DFT results

potassium pentafluoroantimonate(III) in Cmcm
functional: HSE
high-frequency dielectric constant: 2.24
index of refraction: 1.50
birefringence δ: 0.059
reflectance R (hν < E_g): 0.040
electronic part of the polarisability (α_el): 9.46 Å³ per formula unit

MnO6Sc2Ti in R3
functional: r2SCAN+U and HSE06
high-frequency dielectric constant: 4.53
phonon contribution to the static permittivity: 16.3
index of refraction: 2.13
birefringence δ: 0.062
reflectance R (hν < E_g): 0.130
electronic part of the polarisability (α_el): 14.6 Å³ per formula unit

CaCoO8P2Sr in P-1
functional: PBEsol+U
high-frequency dielectric constant: 3.16
phonon contribution to the static permittivity: 6.38
index of refraction: 1.78
birefringence δ: 0.047
reflectance R (hν < E_g): 0.078
electronic part of the polarisability (α_el): 16.2 Å³ per formula unit

Fe8MnO16Zn3 in P-4m2
functional: HSE
high-frequency dielectric constant: 4.90
index of refraction: 2.21
birefringence δ: 0.012
reflectance R (hν < E_g): 0.143
electronic part of the polarisability (α_el): 41.0 Å³ per formula unit

F4SnV in C2/c
functional: r2SCAN+U and HSE06
remark: has imaginary modes
high-frequency dielectric constant: 2.98
index of refraction: 1.73
birefringence δ: 0.071
reflectance R (hν < E_g): 0.071
electronic part of the polarisability (α_el): 8.32 Å³ per formula unit
maximum polar-mode LO frequency ω_LO: 502 cm^-1

Bi2IO4Tm in P4/mmm
functional: r²SCAN
high-frequency dielectric constant: 5.92
phonon contribution to the static permittivity: 18.1
index of refraction: 2.43
birefringence δ: 0.169
reflectance R (hν < E_g): 0.174
electronic part of the polarisability (α_el): 21.6 Å³ per formula unit

MoSe4Te2W2 in P3m1
functional: HSE
high-frequency dielectric constant: 12.2
index of refraction: 3.49
birefringence δ: 1.528
reflectance R (hν < E_g): 0.308
electronic part of the polarisability (α_el): 38.8 Å³ per formula unit

T-gadolinium tantalate
functional: r2SCAN and HSE06
high-frequency dielectric constant: 4.04
phonon contribution to the static permittivity: 13.8
index of refraction: 2.01
birefringence δ: 0.042
reflectance R (hν < E_g): 0.113
electronic part of the polarisability (α_el): 9.21 Å³ per formula unit